Computed values

HSE06 hybrid DFT predicts that Sr2GeNAs [P21/m] has a lattice constant a of 6.701 Å, a lattice constant b of 3.968 Å, a lattice constant c of 9.350 Å, a density of 4.745 g/cm³, a mean distance to the nearest neighbour of 2.274 Å and a β of the conventional cell of 108.5 °. r2SCAN meta-GGA gives a substitutional Ir impurity at the Pt site in Fe-Pt compound Fe2Pt [No. 227] (1 in 8) a lattice constant a of 6.772 Å, a mean distance from the doped site to its 16 nearest neighbours of 2.833 Å and a change in volume per atom of -0.260 %. r2SCAN meta-GGA gives a substitutional B impurity at the Hg site in zincblende mercury selenide (25% B) a lattice constant a of 5.909 Å, a mean distance from the doped site to its 4 nearest neighbours of 2.089 Å and a change in volume per atom of -12.72 %. r2SCAN meta-GGA predicts that the barium gold germanide Ba2Au6Ge3 [No. 189] has a lattice constant a of 7.964 Å, a lattice constant c of 4.657 Å, a density of 10.87 g/cm³, a mean distance to the nearest neighbour of 2.720 Å and a shortest distance between two atoms of 2.563 Å.